Ca2SnGeTe4 (space group P2/m, No. 10); B3LYP; atomic volume 33 Å³/atom
Hf3ZrN4 (space group P4/mmm, No. 123); optB88-vdW; atomic volume 12 Å³/atom